First-principles data

r²SCAN gives SrIrGa2 (space group Cmcm) a spectral width of the indefinite-permittivity range of 0.00 eV and an absorptive part ε2 of the interband dielectric function averaged from 800 to 2500 nm of 27.
r²SCAN predicts that rhombohedral YTiN2 (yttrium titanium nitride) (space group R-3m) has an interband part of Im ε(ω) at a photon energy of 3 eV of 3.9 and an interband part of Im ε(ω) at a photon energy of 5 eV of 7.4.
r²SCAN gives tetragonal Bi2CrO6 (bismuth chromium oxide) (space group P4_2/mnm) a Fermi-level DOS projected onto Bi 6s orbitals (per eV per Bi atom) of 0.12, a Fermi-level DOS projected onto Bi 6p orbitals (per eV per Bi atom) of 0.008, a Fermi-level DOS projected onto Cr 3d orbitals (per eV per Cr atom) of 0.12 and a Fermi-level DOS projected onto O 2p orbitals (per eV per O atom) of 0.091.
r²SCAN gives tetragonal La2Pt4GeSb3 (space group P-4m2) a Ge quadrupolar coupling constant CQ (absolute value) of 35.4 MHz and a highest zero-field quadrupole resonance frequency of the Ge nuclei of 5.90 MHz.